r²SCAN+rVV10 run on Cs6NiSi2S8 (P-1) finished: per-atom electron population of the occupied Cs(5p) states = 6.0, VBM-referenced center of mass of the occupied Cs 5p partial DOS = -8.59 eV, per-atom electron population of the occupied Ni(3d) states = 8.7, VBM-referenced center of mass of the occupied Ni 3d partial DOS = -0.95 eV, per-atom electron population of the occupied Si(3p) states = 2.2, per-atom electron population of the occupied S(3p) states = 5.0
r²SCAN run on TaSb3O8 (P1) finished: per-atom electron population of the occupied Ta(5d) states = 2.3, VBM-referenced center of mass of the occupied Ta 5d partial DOS = -4.17 eV, per-atom electron population of the occupied Sb(5s) states = 1.3, VBM-referenced center of mass of the occupied Sb 5s partial DOS = -6.41 eV, per-atom electron population of the occupied Sb(5p) states = 1.3, VBM-referenced center of mass of the occupied Sb 5p partial DOS = -4.21 eV